r2SCAN meta-GGA gives H interstitial close to the Si(001)/Si₃N₄ interface (1.5 Å into amorphous Si₃N₄ from interface 2, bonded to 1 N at charge +1 and to 1 Si at charge -1, E_F at the Si VBM, H₂ molecule reference) (remark: one site in one model; not checked against measurements) a defect formation energy E_f for q = +1 of -0.91 eV.
HISS predicts that interstitial Si near the interface of SiO2 on Si(001) (model 3) (1.0 Å into the amorphous SiO2 from interface 1, bonded to 3 O at charge +2, bonded to 1 H + 3 Si at charge 0, Fermi level at the VBM of Si, against Si) (remark: one site in one model; the defect moves or rebonds away from this site; not checked against measurements) has a defect formation energy E_f for q = +1 of 2.22 eV.
r²SCAN+rVV10//rev-vdW-DF2 predicts that RuCl₂ on Al/Ru-terminated RuAl(110) (remark: the same calculation in rev-vdW-DF2 missed its lab check; the slab's lower magnetic state isn't used) has a formation energy, ΔE_form, using solid Ru, HCl gas and H₂ gas as references of -1.51 eV.
HISS gives a Ga-site vacancy close to the HfO₂/GaN(0001) interface (0.9 Å into the GaN from interface 1, the Ga face, (0001), of GaN against HfO2, at a site bonded to 3 N + 1 O, Fermi level at the VBM of GaN, against α-Ga) (remark: one site in one model; the defect moves or rebonds away from this site; includes a wider rearrangement of the stack; not converged with the cell's size; a hybrid's energy for a metal is a doubtful reference; not checked against measurements) a defect formation energy E_f for q = +4 of -1.33 eV, a defect formation energy E_f for q = +3 of -0.02 eV and a defect formation energy E_f for q = +1 of 4.09 eV.